Task: estimate the DFT-PBEsol result for Ba₂AlSbO₆ [Fm-3m].
Answer: ρ 6.873 g/cm³, average distance from each atom to its closest neighbor 2.136 Å, unit-cell parameter a 7.947 Å and average nearest-neighbor distance at the 12-coordinate Ba site 2.810 Å

Task: estimate the DFT-r2SCAN result for Hf₅Sb₄ [P6₃/mcm].
Answer: ρ 11.77 g/cm³, average distance from each atom to its closest neighbor 2.888 Å, unit-cell parameter a 8.739 Å, c 5.885 Å and first-shell ⟨d⟩ at the Sb site 3.014 Å

Q: What does DFT-r2SCAN give for HgCdSeTe [Fmm2]?
A: The ρ is 6.692 g/cm³, the average distance from each atom to its closest neighbor is 2.718 Å, the unit-cell parameter a is 9.019 Å, the lattice parameter b is 9.037 Å and the c is 25.31 Å.

Task: estimate the DFT-r2SCAN result for TaPd₃ [Pmmn].
Answer: ρ 13.65 g/cm³, average distance from each atom to its closest neighbor 2.744 Å, unit-cell parameter a 4.562 Å, lattice parameter b 5.491 Å, c 4.860 Å and average nearest-neighbor distance at the 12-coordinate Pd site 2.783 Å

Task: estimate the DFT-PBEsol result for BaRu₃Ni₂ [P6/mmm].
Answer: ρ 9.516 g/cm³, average distance from each atom to its closest neighbor 2.637 Å, unit-cell parameter a 5.199 Å, c 4.159 Å and average nearest-neighbor distance at the 8-coordinate Ru site 2.582 Å

Task: estimate the DFT-r2SCAN result for SrPt₂As [I-42d].
Answer: ρ 8.693 g/cm³, average distance from each atom to its closest neighbor 2.642 Å, unit-cell parameter a 5.108 Å, c 16.18 Å and average nearest-neighbor distance at the 12-coordinate Sr site 3.539 Å

Q: What does DFT-r2SCAN give for PbCdTe2 [P4/mmm]?
A: The ρ is 8.117 g/cm³, the average distance from each atom to its closest neighbor is 3.222 Å, the unit-cell parameter a is 4.151 Å and the average nearest-neighbor distance at the 10-coordinate Cd site is 3.305 Å.

Q: What does DFT-PBEsol give for BaLa4Y4 [I4/mmm]?
A: The ρ is 5.679 g/cm³, the unit-cell parameter a is 10.88 Å, the c is 5.176 Å and the average nearest-neighbor distance at the 12-coordinate La site is 3.618 Å.

Q: What does HSE06+D3 give for C₄H₇N₃S₂ [P2₁/c]?
A: The ρ is 1.543 g/cm³, the average distance from each atom to its closest neighbor is 1.222 Å, the unit-cell parameter a is 5.846 Å, the lattice parameter b is 8.571 Å, the c is 13.86 Å and the lattice angle β of the conventional cell is 90.82 °.

Q: What does DFT-HSE06 give for BaSeI [Immm]?
A: The ρ is 4.555 g/cm³, the average distance from each atom to its closest neighbor is 3.079 Å, the unit-cell parameter a is 4.667 Å, the lattice parameter b is 6.827 Å, the c is 15.71 Å and the average nearest-neighbor distance at the 4-coordinate I site is 3.538 Å.

Q: What does DFT-r2SCAN give for ZnMoF₆ [P4/mmm] (P4/mmm order with 67% unlike pairs)?
A: The ρ is 3.586 g/cm³ and the average distance from each atom to its closest neighbor is 1.953 Å.

Task: estimate the DFT-PBEsol result for Li₂PbI₄ [Imma].
Answer: ρ 5.013 g/cm³, average distance from each atom to its closest neighbor 3.034 Å, unit-cell parameter a 8.713 Å, lattice parameter b 12.26 Å, c 9.043 Å and average nearest-neighbor distance at the 6-coordinate Li site 3.071 Å

Task: estimate the r2SCAN+D3(BJ) result for Zr2TiTaS8 [P-3m1].
Answer: ρ 4.422 g/cm³, average distance from each atom to its closest neighbor 2.503 Å, unit-cell parameter a 3.531 Å, c 23.23 Å and average nearest-neighbor distance at the 6-coordinate Ta site 2.498 Å

Task: estimate the DFT-HSE06 result for Tl₂LiTiCl₆ [P-3m1].
Answer: ρ 4.179 g/cm³, average distance from each atom to its closest neighbor 2.617 Å, unit-cell parameter a 7.120 Å, c 6.121 Å and average nearest-neighbor distance at the 9-coordinate Tl site 3.493 Å

Q: What does DFT-PBEsol give for Mn₃Ru₃Pt₂Ni₂ [P4mm] (remark: not the ground state)?
A: The ρ is 12.61 g/cm³, the average distance from each atom to its closest neighbor is 2.568 Å, the unit-cell parameter a is 2.676 Å, the c is 17.93 Å and the first-shell ⟨d⟩ at the Ru site is 2.681 Å.

In experiments on S (orthorhombic F, Fddd), the density is 2.08 g/cm³ (298 K).
Q: What does rev-vdW-DF2 give for sulfur (S) [C222₁]?
A: The ρ is 2.208 g/cm³, the average distance from each atom to its closest neighbor is 1.970 Å, the unit-cell parameter a is 5.155 Å, the lattice parameter b is 8.182 Å, the c is 4.574 Å and the average nearest-neighbor distance at the 2-coordinate S site is 2.110 Å.

Q: What does DFT-r2SCAN give for VRh [Pmma]?
A: The ρ is 9.514 g/cm³, the average distance from each atom to its closest neighbor is 2.595 Å, the unit-cell parameter a is 4.285 Å, the lattice parameter b is 2.709 Å, the c is 4.627 Å and the average nearest-neighbor distance at the 12-coordinate V site is 2.670 Å.

Experiment gives CoSbS (paracostibite, Pbca) a density of 6.9 g/cm³ (natural mineral, measured density).
Q: What does DFT-r2SCAN give for CoSbS [P21/c]?
A: The ρ is 6.938 g/cm³, the average distance from each atom to its closest neighbor is 2.351 Å, the unit-cell parameter a is 6.027 Å, the lattice parameter b is 5.814 Å, the c is 6.036 Å and the lattice angle β of the conventional cell is 105.7 °.

Experiment gives Zr2AlC (P63/mmc) a density of 5.3 g/cm³ (theoretical density from lattice parameters) and a = 3.32, c = 14.56 Å.
Q: What does DFT-r2SCAN give for 211 MAX phase Zr₂AlC?
A: The ρ is 5.286 g/cm³, the average distance from each atom to its closest neighbor is 2.486 Å, the unit-cell parameter a is 3.319 Å, the c is 14.58 Å and the average nearest-neighbor distance at the 6-coordinate Al site is 3.056 Å.

Task: estimate the DFT-r2SCAN result for CuIn3 [Pm-3m].
Answer: ρ 7.806 g/cm³, average distance from each atom to its closest neighbor 3.131 Å, unit-cell parameter a 4.428 Å and smallest separation between any copper atom and another atom 3.131 Å

Q: What does DFT-r2SCAN give for Zr₄TiRuN₆ [Amm2]?
A: The ρ is 7.120 g/cm³, the average distance from each atom to its closest neighbor is 2.187 Å, the unit-cell parameter a is 5.394 Å, the lattice parameter b is 3.112 Å, the c is 16.61 Å and the average nearest-neighbor distance at the 6-coordinate Ru site is 2.328 Å.

Q: What does DFT-PBEsol give for Zn9Se8 [Fm-3m]?
A: The ρ is 5.327 g/cm³, the average distance from each atom to its closest neighbor is 2.505 Å, the unit-cell parameter a is 11.50 Å and the first-shell ⟨d⟩ at the Zn site is 2.695 Å.

Task: estimate the DFT-PBEsol result for FeGa₆Ge₂ [P-62m].
Answer: ρ 7.031 g/cm³, average distance from each atom to its closest neighbor 2.507 Å, unit-cell parameter a 6.844 Å, c 3.606 Å and first-shell ⟨d⟩ at the Ga site 2.712 Å

Q: What does DFT-r2SCAN give for Zr₂PtSiGe [I4/m]?
A: The ρ is 9.185 g/cm³, the average distance from each atom to its closest neighbor is 2.556 Å, the unit-cell parameter a is 9.150 Å, the c is 8.262 Å and the average nearest-neighbor distance at the 15-coordinate Zr site is 3.086 Å.

Task: estimate the r2SCAN+rVV10 result for WOBrCl₃ [P1].
Answer: ρ 4.474 g/cm³, average distance from each atom to its closest neighbor 2.141 Å, unit-cell parameter a 6.331 Å, lattice parameter b 6.442 Å, c 7.753 Å and first-shell ⟨d⟩ at the W site 1.753 Å

Task: estimate the DFT-r2SCAN result for Nb4Ru2Mo3 [P-3m1].
Answer: ρ 9.823 g/cm³, average distance from each atom to its closest neighbor 2.744 Å, unit-cell parameter a 4.500 Å, c 8.307 Å and average nearest-neighbor distance at the 8-coordinate Ru site 2.754 Å

Task: estimate the DFT-r2SCAN result for Sc₂Ge₂Se₇ [C2/m].
Answer: ρ 4.364 g/cm³, average distance from each atom to its closest neighbor 2.417 Å, unit-cell parameter a 8.944 Å, lattice parameter b 11.06 Å, c 6.212 Å and lattice angle β of the conventional cell 102.7 °

Task: estimate the DFT-PBEsol result for MgCd₂Se₃ [P3m1].
Answer: ρ 4.886 g/cm³, average distance from each atom to its closest neighbor 2.603 Å, unit-cell parameter a 4.276 Å, c 10.44 Å and average nearest-neighbor distance at the 4-coordinate Se site 2.616 Å

Task: estimate the DFT-r2SCAN result for TiPt₃SiGe [P-6m2].
Answer: ρ 13.50 g/cm³, average distance from each atom to its closest neighbor 2.576 Å, unit-cell parameter a 4.341 Å, c 5.533 Å and first-shell ⟨d⟩ at the Pt site 2.822 Å

Task: estimate the DFT-HSE06 result for ordered IrSbTe₀.₂₅S₀.₇₅ [R3].
Answer: ρ 10.62 g/cm³, average distance from each atom to its closest neighbor 2.505 Å, unit-cell parameter a 8.748 Å, c 10.48 Å and average nearest-neighbor distance at the 4-coordinate Sb site 2.592 Å

Q: What does DFT-r2SCAN give for Hg₃RbNa₂BiAs [P3m1]?
A: The ρ is 6.816 g/cm³, the average distance from each atom to its closest neighbor is 3.031 Å, the unit-cell parameter a is 5.069 Å, the c is 11.14 Å and the average nearest-neighbor distance at the 11-coordinate Hg site is 3.390 Å.

Q: What does DFT-r2SCAN give for ordered HgBeS₁.₅Te₀.₅ [Cm]?
A: The ρ is 6.107 g/cm³, the average distance from each atom to its closest neighbor is 2.236 Å, the unit-cell parameter a is 13.26 Å, the lattice parameter b is 3.936 Å, the c is 6.800 Å and the lattice angle β of the conventional cell is 99.92 °.